Task: estimate the PBEsol result for ordered Mg0.2Cd0.4Hg0.4Se (I-4m2) (uniaxial strain ∥ [110]: -3.6%, transverse dimensions constant).
Answer: lowest zone-center optical phonon frequency (negative if imaginary) 12.52 cm-1

Task: estimate the r2SCAN result for Ba2CrSbO6 (Fm-3m) (+1.5% equibiaxial strain in (111)) (remark: doubtful: two programs disagree under PBEsol).
Answer: lowest zone-center optical phonon frequency (negative if imaginary) 124.1 cm-1

Q: What does PBEsol give for Tl4H3F (I4/mmm)?
A: The lowest zone-center optical phonon frequency (negative if imaginary) is -725.8 cm-1.

Task: estimate the PET-OMat-S (machine-learned potential) result for Zr2CuAs4 (P-4m2).
Answer: lowest zone-center optical phonon frequency (negative if imaginary) 77.68 cm-1

Q: What does r2SCAN give for LiNbO2 (P63/mmc) (-2% biaxial strain in the (10-10) plane)?
A: The lowest zone-center optical phonon frequency (negative if imaginary) is 78.95 cm-1, the average electronic part of the relative permittivity is 8.334 and the direction-averaged n(0) is 2.887.

Q: What does PET-OMat-S (machine-learned potential) give for Sc2NiSb (Amm2)?
A: The lowest zone-center optical phonon frequency (negative if imaginary) is 84.34 cm-1.

Task: estimate the PBEsol result for LaYCu2Al6 (Amm2).
Answer: lowest zone-center optical phonon frequency (negative if imaginary) 100.8 cm-1

Task: estimate the PET-MAD-S 1.6 (machine-learned potential) result for Li4RaSb2 (R-3m) ((0001) in-plane biaxial strain of +1%, no out-of-plane cell relaxation).
Answer: lowest zone-center optical phonon frequency (negative if imaginary) 43.37 cm-1

Q: What does PET-MAD-S 1.6+D3(BJ) (machine-learned potential) give for AgCuGa2Te3S (Cm) (-1.5% equibiaxial strain in (001))?
A: The lowest zone-center optical phonon frequency (negative if imaginary) is 44.66 cm-1.

Q: What does HSE12+SOC give for KAgZrF6 (P312)?
A: The lowest zone-center optical phonon frequency (negative if imaginary) is 26.76 cm-1.

Task: estimate the PBEsol result for AgCuSn4 (P4/mmm).
Answer: lowest zone-center optical phonon frequency (negative if imaginary) 53.74 cm-1

Task: estimate the PET-OMAD-S (machine-learned potential) result for Li3BiTe4 (Cmmm).
Answer: lowest zone-center optical phonon frequency (negative if imaginary) 45.42 cm-1

Q: What does SevenNet-l3i5 (machine-learned potential) give for ordered Sn0.2Ge0.8S0.2Se0.8 (R3m) (uniaxially strained by -1% along [0001])?
A: The lowest zone-center optical phonon frequency (negative if imaginary) is 32.13 cm-1.

Q: What does PBEsol give for ordered Ge0.8Sn0.2Se0.6Te0.4 (R3m)?
A: The lowest zone-center optical phonon frequency (negative if imaginary) is 41.34 cm-1.

Q: What does r2SCAN give for V2Pd (P4/nmm)?
A: The lowest zone-center optical phonon frequency (negative if imaginary) is 83.34 cm-1.

Q: What does PBEsol give for Fe6ZnGe (P4/mmm) (+0.8% equibiaxial strain in (001))?
A: The lowest zone-center optical phonon frequency (negative if imaginary) is 160.2 cm-1.

Task: estimate the PET-OMat-S (machine-learned potential) result for In4N3Sb (P3m1).
Answer: lowest zone-center optical phonon frequency (negative if imaginary) 22.79 cm-1

Q: What does PBEsol give for Ag2Rh3Zn (P4/mmm) (cell parameters taken from Ag2Cu3Zn)?
A: The lowest zone-center optical phonon frequency (negative if imaginary) is 98.00 cm-1.

Q: What does PBEsol+SOC give for RbY2AgS4 (P-6m2)?
A: The lowest zone-center optical phonon frequency (negative if imaginary) is -32.84 cm-1.

Task: estimate the HISS result for LiCo2Si (Fm-3m) (cell parameters taken from LiRh2Si) (remark: doubtful).
Answer: lowest zone-center optical phonon frequency (negative if imaginary) 191.8 cm-1

Q: What does PET-OMat-S (machine-learned potential) give for LiIrSe2 (P-3m1)?
A: The lowest zone-center optical phonon frequency (negative if imaginary) is 174.5 cm-1, the average κL at 300 K is 8.252 W/(m K), the lattice thermal conductivity perpendicular to the c axis at 300 K is 11.80 W/(m K), the lattice thermal conductivity κL along c at 300 K is 1.154 W/(m K) and the lattice thermal conductivity (κxx + κyy + κzz)/3 at 300 K with one isotope per element is 8.390 W/(m K).

Task: estimate the PBEsol result for CdZn2SSe2 (I-4m2) (cell parameters taken from MgZn2SSe2).
Answer: lowest zone-center optical phonon frequency (negative if imaginary) 43.09 cm-1

Q: What does HSE06 give for Cu2GaZn3 (P-4m2)?
A: The lowest zone-center optical phonon frequency (negative if imaginary) is 81.56 cm-1.

Task: estimate the r²SCAN+D3(BJ)-ATM result for magnesium scandium selenide (I-42m).
Answer: lowest zone-center optical phonon frequency (negative if imaginary) 67.01 cm-1, average electronic part of the relative permittivity 5.026, direction-averaged n(0) 2.242 and signed birefringence (nε − nω) -0.102

Task: estimate the HSE06 result for Rh5Ni (P4/mmm) (uniaxially strained by -2% along [001]).
Answer: lowest zone-center optical phonon frequency (negative if imaginary) 104.0 cm-1

Q: What does PBEsol give for Cd2Hg2ZnS5 (Imm2)?
A: The lowest zone-center optical phonon frequency (negative if imaginary) is 22.33 cm-1, the average κL at 300 K is 1.772 W/(m K) and the lattice thermal conductivity (κxx + κyy + κzz)/3 at 300 K with one isotope per element is 1.802 W/(m K).

Task: estimate the PBEsol result for Pt5Mg (P4/mmm) (on the lattice of Pt5Ag).
Answer: lowest zone-center optical phonon frequency (negative if imaginary) 46.29 cm-1

Task: estimate the PBEsol result for MgZnSSe (P-4m2) (+2% biaxial strain in the (001) plane).
Answer: lowest zone-center optical phonon frequency (negative if imaginary) 54.34 cm-1, average electronic part of the relative permittivity 5.537, direction-averaged n(0) 2.353 and signed birefringence (nε − nω) -0.058

Q: What does r2SCAN give for beta-tungsten ((110) in-plane biaxial strain of +2.4%, no out-of-plane cell relaxation)?
A: The lowest zone-center optical phonon frequency (negative if imaginary) is 89.04 cm-1.

Task: estimate the rigid-ion Morse (force field) result for Ca3ZnO4 (I4/mmm).
Answer: lowest zone-center optical phonon frequency (negative if imaginary) -146.2 cm-1

Task: estimate the HISS result for RhPdZnAl (P4mm) (at 3 GPa).
Answer: lowest zone-center optical phonon frequency (negative if imaginary) 130.9 cm-1

Q: What does rev-vdW-DF2 give for Hf3S (R-3c)?
A: The lowest zone-center optical phonon frequency (negative if imaginary) is 58.49 cm-1.